Simulation summary

compound; symmetry; case; method; remark; result
diamond cubic Si; Fd-3m; Se on Si's site next to interstitial H, charge +1, atom: Si with 3 Si at 2.34 to 2.36 Å and 1 Se at 2.44 Å, 2.4 Å from the defect; HSE06 ΔSCF on r2SCAN geometries; "such values missed their lab check; one k-point can split like atoms by about 0.3 eV; the frozen core may make Si's shifts 10 to 20% too large"; Si 2p core-electron binding energy shift (ΔCEBE) relative to the pristine lattice 1.16 eV
the aqueous conversion of [Fe(C2H3O2)(H2O)5]²⁺ (octahedral, sextet, ligand bound by 1 carboxyl O) to [Fe(C2H3O2)(H2O)4]²⁺ (octahedral, sextet, ligand bound by 2 carboxyl O); -; "balanced by liquid water; ligand, in any protonation state: acetate"; ωB97M-V/SMD//B3LYP-D4 with no outer waters; not checked against measurements; change in standard Gibbs free energy at 25 °C 9.3 kJ/mol
Pd3B; Pnma; r2SCAN structure, axes c < a < b; LAK + Boltzmann transport with a constant relaxation time; the same calculation in r2SCAN missed its lab check on Hall coefficients for a constant mean free path; "initial slope dρ_H/dB of the ordinary Hall resistivity for B ∥ a at 295 K (negative if electron-like) 0.376 ×10⁻¹⁰ m³/C; ordinary RH at 295 K (H ∥ b, low-field limit, negative if electron-like) 0.478 ×10⁻¹⁰ m³/C; low-field ordinary Hall coeff. (295 K, B ∥ c, n-type negative) -4.48 ×10⁻¹⁰ m³/C; low-field ordinary Hall constant at 295 K, averaged over field directions (positive if hole-like) -1.21 ×10⁻¹⁰ m³/C"
reaction RuO(dmpd)* → Ru(dmpd)* + O* on Ru(0001); -; dmpd: 2,4-dimethylpentadienyl; optB88-vdW//rev-vdW-DF2; "the same calculation in rev-vdW-DF2 missed its lab check; the barrier may be far too high, as the path may not begin at the reactant's lowest pose"; activation barrier relative to the adsorbed reactant 0.30 eV